First-principles data

| Compound | Space group | System | Functional | Remark | Energy of substitution [eV] |
|---|---|---|---|---|---|
| GaIn₂SbAs₂ | P3m1, no. 156 | Sn_As defect (next to 3 Ga and 1 In), 1 out of 8 | PBEsol | - | 0.53 |
| NbWSe4 | P-6m2 | Sb substituting for Nb, 1 in 4 | vdW-DF-cx | - | 3.91 |
| IrAl | P3m1 | Si substituting for Al (site 2 of 4), under -3% of biaxial strain in the (0001) plane, 1 in 16 | PBEsol | doubtful: it includes the strain energy of another functional's geometry | 0.43 |
| KO₃Cl phase II | - | Ba_K defect, 1 out of 7 | PET-OMat-S (machine-learned potential) | doubtful: it relaxed to a cell whose proportions differ from the given one's by over 8% | -2.21 |